Computed values

Calculations on a substrate-free ZrO<sub>2</sub> film 6 cation layers thick, cut parallel to the (100) plane of the non-polar Pbcn crystal (indexed on a 5.0 × 5.6 × 5.2 Å cell, with 1 H2O taken up on each face per 29 Å² cell) with PBEsol on r2SCAN+rVV10 geometries (remark: not checked against measurements; the Pbcn crystal isn't quite a minimum; sensitive to the arrangement of H) yield an unsigned vacuum potential jump ΔV<sub>vac</sub> between opposite faces of 0.00 eV.
Calculations on a vacuum-separated HfO<sub>2</sub> (110) slab containing 8 cation planes and constructed from the non-centrosymmetric orthorhombic structure (space group Pca2_1) (polar axis c, with 1 NH3 taken up on each face per 36 Å² cell) with LDA on r2SCAN+rVV10 geometries (remark: not checked against measurements; sensitive to the arrangement of H) yield an unsigned vacuum potential jump ΔV<sub>vac</sub> between opposite faces of 0.01 eV.
Calculations on a substrate-free Hf<sub>0.5</sub>Zr<sub>0.5</sub>O<sub>2</sub> film 6 cation layers thick, cut parallel to the (001) plane of the tetragonal P42/nmc crystal (indexed on a 3.6 × 3.6 × 5.2 Å cell, Hf and Zr in alternate planes, with 1 HF taken up on each face per 26 Å² cell) with PBEsol on r2SCAN+rVV10 geometries (remark: not checked against measurements; the film left that phase as it relaxed, and what it became depends on the search; sensitive to the arrangement of H) yield an unsigned vacuum potential jump ΔV<sub>vac</sub> between opposite faces of 0.00 eV.